DFT results

1. N-vacancy–2F complex near the interface of a Si₃N₄ overlayer on the polar GaN faces, 1.4 Å deep in a-Si₃N₄ on N-face GaN (000-1), interface 2: r²SCAN (remark: one site in one model; a metastable level in HSE06; the glass itself may hold the carrier; the same calculation in HSE06 missed its lab check) defect transition level (0/-1) above E_V of GaN 0.88 eV
2. amorphous InGaZnO4 (cooled at 3 K/ps), hydroxyl's O at interstitial H (charge +1): r2SCAN ΔSCF (remark: a learned potential made the glass; without the cell's charged background, about 0.2 eV higher per unit of positive charge; some sites include a lasting rearrangement of the glass) mean O 1s core-level binding-energy shift over 33 sites (relative to the O mean in the defect-free film) 1.26 eV, O 1s BE shift vs. the defect-free film's O mean (lowest of 33 sites) 0.74 eV, O 1s binding energy minus its mean over O atoms in the defect-free film, highest of 33 sites 1.81 eV, average O 1s binding energy shift of the 3 O atoms coordinated by 2 In, with respect to the O average in the defect-free film 1.10 eV, mean core-level binding-energy shift ΔE_B of O 1s (5 sites bonded to 2 In and 1 Zn, zero at the O average of the defect-free film) 1.53 eV, mean core-level binding-energy shift ΔE_B of O 1s (4 sites bonded to 1 In and 1 Ga, zero at the O average of the defect-free film) 1.07 eV
3. zinc-blende SiGe (F-43m), silicon–germanium divacancy (V_Si–V_Ge), an ordered alloy, charge +1, spin 1/2, about Cs symmetry, nucleus: Si with 4 Ge at 2.40 Å, 11.8 Å from the atom with the most spin: HSE06 ∫(ρ↑ − ρ↓) dV over the atom's Voronoi cell 0.007 electrons, s contribution to the site's PAW-sphere spin magnetisation 0.001 electrons, l = 1 component of the spin population in the atom's PAW sphere 0.002 electrons
4. monoclinic hafnium oxide, In–Al complex (In_Hf–Al_Hf), charge -1, spin 1/2, about C1 symmetry, nucleus: Hf with 7 O at 2.03 to 2.28 Å, 3.68 Å from the atom with the most spin: PBEsol on HSE06 geometries (remark: this charge is never the stable one; the isotropic part lacks core polarization) ¹⁷⁷Hf Fermi contact hyperfine interaction -4.87 MHz, dipolar ¹⁷⁷Hf hyperfine coupling constant T (A∥ = a_iso + 2T) 1.01 MHz
5. Ge dangling bond backed by two Si and one Ge near the interface of SiO₂ on relaxed Si₀.₇₅Ge₀.₂₅(001), 0.9 Å into the Si0.75Ge0.25 from interface 1, total charge 0, reaction: Ge• + HF → Ge-F + H: RPBE (remark: one path at one site in one model; not checked against measurements) ΔE(∞), reactants and products each at infinite separation 1.30 eV
6. Mn-substituted InGaZnO₄ (R3m, 11.1% of the In sublattice, 1.4×10²¹ cm⁻³), layered Ga/Zn ordering, periodically repeated neutral impurities, r2SCAN lattice of the pure host crystal, spin-orbit coupling not included: TASK on r2SCAN geometries (remark: not checked against measurements) calculated mean energy of the 2nd-lowest spin-majority impurity band within the band gap above the VB edge 1.79 eV, calculated bottom of the second-lowest in-gap impurity band in the majority-spin channel, referenced to the valence band maximum 1.78 eV, calculated top of the second-lowest majority-spin impurity band in the gap above the valence band edge 1.82 eV, filling fraction of the second-lowest in-gap impurity band in the majority-spin channel 0.0 %, on-site Mn contribution to the second-lowest majority-channel impurity band in the forbidden gap 57 %, projection of the second-lowest majority-spin in-gap impurity band onto the atoms adjacent to Mn 35 %
7. CuAu-I ordered InGaAs₂, H–Zn complex (Hᵢ–Zn_Ga), chemically ordered alloy, most stable configuration at every charge state: r²SCAN (remark: not checked against measurements) P_min (q = 0), lowest principal value of the elastic dipole tensor P_ij (P > 0 for expansion) 3.2 eV, median of the three elastic dipole tensor eigenvalues for the defect with charge 0 (positive when the crystal tends to expand) 3.3 eV, highest principal component of the elastic dipole tensor, P_max (charge state 0, positive for expansion of the host) 6.3 eV
8. reaction Ru(Me-amd)2(CO)2* → Ru(Me-amd)(CO)2* + Me-amd* on Ru(10-15) precovered with 11.8 H per nm², 1.69 nm² cell, Me-amd: N,N'-dimethylacetamidinate: harmonic transition-state theory on RPBE//rev-vdW-DF2 (remark: the barrier may be far too high, as the path may not begin at the reactant's lowest pose; the saddle has no imaginary mode on a rigid slab; any barrier to entering the layer is left out; may be too fast, as any rise to the separated fragments isn't counted) log10(reaction probability per collision from the gas) at 300 °C, site blocking by the layer ignored -17.1
9. bilayer of GaSe-type GaInS2 (S-In-Ga-S from the bottom) on HfSe2 sliding from AbC AbbA to AbC BccB stacking, site order bottom to top, uppercase = anion, coherently strained layers: HSE06-D3(BJ) on r2SCAN+rVV10 geometries (remark: not checked against measurements) Δ(V_vac,top − V_vac,bottom) -33.6 mV, switchable P_2D (half the absolute change in vertical dipole per area) 0.149 pC/m
10. alpha-Al2O3 (R-3c), Ge on Al's site next to Y on Al's site, charge 0, spin 1/2, about C3 symmetry, nucleus: Al with 6 O at 1.83 to 2.00 Å, 3.6 Å from the atom with the most spin, mean of 3 alike: r2SCAN on HSE06 geometries (remark: this charge is never the stable one; the isotropic part lacks core polarization) ²⁷Al Fermi contact coupling A_iso 8.03 MHz, ²⁷Al anisotropic hyperfine constant b (A∥ = a + 2b) 0.70 MHz
11. the aqueous oxidation of the Ge-Si bond of GeH2(OH)-SiH3 (a cluster model of SiGe) by H2O2 with F⁻, 3 further explicit waters, etchant at 1 mol/L, its parts already together, multistep oxidation: LC-ωPBE-D3(BJ)/SMD//B3LYP-D4 (remark: this method missed its lab check; ωB97M-V's barriers for Ge and SiGe are far above those from measured etch rates) ΔG‡ at 25 °C (maximum rise in G from the reactants or any prior minimum) 104.3 kJ/mol, log10 of the reaction rate per bond in 1/s from the Eyring equation at 25 °C with the preassociated etchant complex at 1 M -5.5
12. bare Mo(110), C atom (in C14H20HfO; bonded to 3 H and Hf, and to 2 Mo of the surface) of reacted Hf(MeCp)2Me(OMe) (rearranged), coverage 0.65 per nm²: r2SCAN+rVV10 (remark: other products may be lower) shortest C–H bond 1.09 Å, d_max(C–H) 1.15 Å, length of the C–Hf bond 2.84 Å, shortest C(adsorbate)–Mo(surface) bond length 2.36 Å, length of the longest bond from carbon to surface molybdenum 2.39 Å, z coordinate relative to the highest non-hydrogen atom of the slab without adsorbate 2.1 Å
13. S_N substitutional at an N dangling-bond site with two Ga and one Al neighbour, near a SiO₂/polar-face Al₀.₂₅Ga₀.₇₅N interface, 1.1 Å into the Al₀.₂₅Ga₀.₇₅N from its (000-1) nitrogen-face interface with SiO₂ (interface 2): r²SCAN (remark: one site in one model; not checked against measurements) passivation reaction energy (negative if exothermic) exchanging atoms with orthorhombic S8 and N2 molecules (Fermi level at mid-gap of Al0.25Ga0.75N) -1.21 eV
14. diamond cubic Si (Fd-3m), Al on Si's site next to interstitial Cr, in its lowest form at each charge: HSE06 CTL (+1/0) referenced to the valence band edge, cell volume changed hydrostatically by -1.5% 0.290 eV, CTL (+1/0) referenced to the valence band edge, cell volume changed hydrostatically by +1.5% 0.284 eV, E_v-referenced +1/0 charge-state transition energy at -2% biaxial strain in the (001) plane, most favourable orientation 0.280 eV, E_v-referenced +1/0 charge-state transition energy at +2% biaxial strain in the (001) plane, most favourable orientation 0.179 eV, (+1/0) charge transition level above the VBM at -1% strain under uniaxial stress along [110], most favorable defect orientation 0.247 eV, (+1/0) charge transition level above the VBM at +1% strain under uniaxial stress along [110], most favorable defect orientation 0.263 eV
15. SiH₃N(CH₃)₂ on Si-terminated tetragonal MoSi₂(112) with 8.1 preadsorbed Cl atoms per nm², surface cell area 1.24 nm²: rev-vdW-DF2 (remark: the surface itself rearranges; the layer has a lower arrangement that the search missed; may include a further rebuilding of the surface) intramolecular C–N bond length of the adsorbed species 1.45 Å, intramolecular N–Si bond length of the adsorbed species 1.73 Å, maximum Si–H bond distance in the adsorbate 1.52 Å
16. indium gallium oxide (amorphous, 2 In per 1 Ga), In atom (bonded to 5 O at 2.03 to 2.23 Å), defect-free, melt-quenched sample 5: LAK on r2SCAN geometries (remark: such values missed their lab check, which had only other elements; a learned potential made the glass; the sign means little, as η is near 1) ¹¹⁵In nuclear quadrupole coupling constant (C_Q) 52 MHz
17. the aqueous cleavage of the Si-O bond of Si(OH)-O at a bridgehead of the cage Si(OSiH2O)3SiH (a cluster model of SiO2) by water (helped by H3PO4), 3 further explicit waters, etchant at 1 mol/L, associative path: ωB97M-V/SMD//B3LYP-D4 (remark: this method missed its lab check; the change with temperature is unreliable) ΔG‡ at 80 °C (maximum rise in G from the reactants or any prior minimum) 101.9 kJ/mol, per-bond log10 TST rate (rate in s⁻¹) for 1 M etchant at T = 80 °C -2.2, ΔG‡ at 160 °C (maximum rise in G from the reactants or any prior minimum) 121.8 kJ/mol, per-bond log10 TST rate (rate in s⁻¹) for 1 M etchant at T = 160 °C -1.7
18. indium zinc oxide (amorphous, 1 In per 1 Zn), In atom (with a share of the trapped electrons; neighbours O at 2.10, 2.13 and 2.24 Å; nearest metal In at 3.11 Å; 2.22 Å from the defect) at interstitial H (charge -1; as a hydroxyl; nearest metals In at 2.2 Å, Zn at 2.3 Å, Zn at 2.3 Å, Zn at 2.5 Å and Zn at 2.8 Å): LAK on r2SCAN geometries (remark: such values missed their lab check, which had only other elements; a learned potential made the glass; it may ionize in a larger cell; metals trap two of the electrons, and in HSE06 such forms are almost never as stable as charge +1) ¹¹⁵In nuclear quadrupole coupling constant (C_Q) -276 MHz, η (EFG) 0.75
19. amorphous In-Ga-Zn oxide (In:Ga:Zn = 1:1:4), Zn atom (neighbours O at 1.84, 1.91 and 1.92 Å; nearest metal Zn at 2.98 Å; 2.73 Å from the defect) at interstitial H (charge +1; as a hydroxyl; nearest metals Zn at 2.4 Å, In at 2.5 Å, Zn at 2.5 Å, In at 2.6 Å and Zn at 2.7 Å): HSE06 ΔSCF on r2SCAN geometries (remark: not checked against measurements; a learned potential made the glass; includes a lasting rearrangement of the glass; without the cell's charged background, about 0.2 eV higher per unit of positive charge) Zn 2p BE shift vs. mean Zn BE of the defect-free film 0.38 eV
20. pristine Cu(111), Si atom (bonded to 3 H and N, and to 2 Cu of the surface) of intact adsorbed SiH3(NMe2), adsorbed at a surface density of 1.14 × 10¹⁴ per cm²: PBEsol ΔSCF on r2SCAN+rVV10 geometries (remark: its lab check passed, but had no case like this) binding energy of the Si 2p3/2 photoemission line (zero at the Fermi level, calibrated using one measured line) 100.58 eV
21. clean monoclinic ZrO₂(-111) surface, surface O atom (bonded to 3 Zr, and to Si of the adsorbate; 0.7 Å below the adsorbate-free surface's top heavy atom) beside intact adsorbed SiH2(NEt2)2, adsorbed at a surface density of 0.75 × 10¹⁴ per cm²: HSE06 ΔSCF on r2SCAN+rVV10 geometries (remark: its lab check passed, but had no case like this) E_B(O 1s) (adsorbate-free surface E_vac = 0, calibrated to one experimental line) 535.81 eV, ΔE_B(O 1s) relative to the substrate line 0.64 eV
22. (101)-oriented alpha-cristobalite SiO₂ with 4.9 Q3 Si-OH surface sites per nm², band of the Si-O stretch of O bonded to Hf and Si (mixed with the Hf-O stretch of O bonded to Hf and Si; one mode per cell) at the reacting site after the step O-H* + HfCp2Cl2 → O-Hf(C5H5)2Cl* + HCl, cell area 1.6 nm²: PBEsol (remark: not checked against measurements; the product may have lower forms; rough, from few k-points) IR intensity per cell summed over both in-plane directions 5.4 km/mol
23. a-InGaZnO (In:Ga:Zn = 10:1:1), O atom (of those within 4 Å) whose 1s level changes most at an O vacancy (charge +2): r2SCAN with half a core hole (remark: such values missed their lab check; a learned potential made the glass; some sites aren't minima in HSE06; some sites include a lasting rearrangement of the glass) chemical shift of the O K absorption edge onset relative to the same atom with no defect (top of the range over 33 sites) 0.28 eV, O K-edge NEXAFS onset shift scatter (1σ, N = 33 sites) 0.37 eV, mean O K-edge threshold shift with respect to the defect-free structure at the same site, 3 sites bonded to 2 In, 1 Ga and 1 Zn -0.21 eV, average defect-induced shift in the absorption onset of the O K edge, same atom with and without the defect, for the 6 absorbing sites bonded to 3 In -0.29 eV, chemical shift of the O K-edge NEXAFS onset from the same atom's defect-free value, mean across the 8 sites with 3 In and 1 Zn in the first coordination shell -0.18 eV, average defect-induced shift in the absorption onset of the O K edge, same atom with and without the defect, for the 10 absorbing sites bonded to 4 In -0.15 eV
24. sixfold-coordinated site on ScF₃(100), ligand transfer F* + SiCl4 → Cl* + SiFCl3, which hands Cl to a top Sc atom (originally bonded to 6 F), 1.62 nm² surface cell: HSE06-D3(BJ)//r2SCAN+rVV10 (remark: r2SCAN+rVV10 missed its lab check on barriers; a more strongly bound state lies off this path) overall activation barrier including product desorption (maximum energy increase from any state to a subsequent one) 0.67 eV
25. indium gallium oxide (amorphous, 1 In per 5 Ga), O atom (bonded to 3 In and 1 Ga; 3.07 Å from the defect) at interstitial H (charge -1; as H on metal; nearest metals Ga at 1.5 Å, Ga at 2.7 Å, Ga at 2.9 Å, In at 3.2 Å and Ga at 3.3 Å): r²SCAN (remark: such values missed their lab check; a learned potential made the glass; usually not the lowest form at this charge; includes a lasting rearrangement of the glass; the sign means little, as η is near 1) ¹⁷O NMR quadrupolar coupling parameter C_Q 1.43 MHz, η (EFG) 0.96
26. c-boron nitride, Zr substituting for B (Zr_B), charge state q = 0, spin S = 1/2: r²SCAN (remark: the force constants are rough) smallest eigenvalue of the on-site force-constant matrix of Zr 30.6 eV/Å², Zr self-force constant in the principal direction of intermediate stiffness 32.9 eV/Å², on-site force constant of Zr along the stiffest direction 44.2 eV/Å²
27. homogeneous gas reaction in which IrF₆ and In(CH₃)₃ swap ligands to yield Ir(CH₃)F₅ and In(CH₃)₂F: PW6B95-D3(BJ)//ωB97X-D3(BJ) (remark: not checked against measurements; strong spin-orbit coupling is left out) ΔH_rxn at 298 K -122.3 kJ/mol
28. reaction of the silicon oxynitride model cluster Si(NH₂)₃-OSiH₃ with aqueous H₂PO₄⁻ to break the Si–O bond, 3 additional explicit H₂O, etchant at 1 mol L⁻¹, associative reaction path: ωB97M-V/C-PCM//B3LYP-D4 (remark: this method missed its lab check; the change with temperature is unreliable; probably overstates the barrier, as another protonated group would leave first) per-bond log10 TST rate (rate in s⁻¹) for 1 M etchant at T = 80 °C -1.1, per-bond log10 TST rate (rate in s⁻¹) for 1 M etchant at T = 160 °C 1.0
29. bare tetragonal SrTiO3(001), TiO2-ended, ordered monolayer of the thiol C18H38S (R-SH → RS* + H*, R = octadecyl, H* on a surface anion), molecular coverage 3.3 nm⁻², 1 per periodic cell: rev-vdW-DF2 (remark: not checked against measurements) reaction energy per molecule relative to the uncoated surface and gas-phase molecules (negative = favorable) -2.50 eV, energy change per unit area on reaction of the gas with the uncoated surface (negative if energy is released) -8.3 eV/nm²
30. YAG (Y3Al5O12) (Ia-3d), Nb on Al's site, on the 16a site with 6 O neighbours at a mean 1.92 Å: DD-RSH-CAM nearest-neighbor Nb-O distance (charge state -1) 2.19 Å, Nb displacement from the ideal lattice site, charge state -1 0.02 Å, nearest-neighbor Nb-O distance (charge state -2) 2.15 Å, Nb displacement from the ideal lattice site, charge state -2 0.23 Å
31. gas-phase ligand exchange Rh(EtCp)(CO)2 + AlCl3 → RhCl(CO)2 + Al(EtCp)Cl2: ωB97M-V//ωB97X-D3(BJ) (remark: not checked against measurements) TS enthalpy at 298 K relative to separated reactants (singlet pathway, step 2 of 2) -0.5 kJ/mol
32. amorphous As2Se3, reaction As-As + HF → As-F + H-As of one molecule with one As-As bond, at one 2.57 Å bond picked for a low product, with the attacked As bonded to 2 Se and 1 As, and the leaving As to 2 Se and 1 As at angles of 97° and 98° to the bond: r2SCAN on r2SCAN+rVV10 geometries (remark: not checked against measurements; a learned potential made the glass) energy of the unreacted molecule adjacent to the bond vs. the isolated molecule and guest-free glass -0.19 eV